DFT results

[B3LYP-D4/C-PCM with no outer waters] C₁₀H₁₆N₂O₈(aq), singlet, protonated at amine N ×2 and carboxyl O ×2; ligand, in any protonation state: ethylenediaminetetraacetate: O–H bond length for the most positively charged H = 0.977 Å, vibrational zero-point energy = 751.2 kJ mol⁻¹
[B3LYP-D4/C-PCM with no outer waters] aqueous-phase [Ga(H₂PO₄)(H₂O)₅]2+, octahedral, singlet, ligand bound by 1 phosphoryl O, protonated at phosphoryl O ×2; ligand, in any protonation state: phosphate: O–H bond length for the most positively charged H = 0.974 Å, vibrational zero-point energy = 433.7 kJ mol⁻¹, gallium coordination number (CN) = 6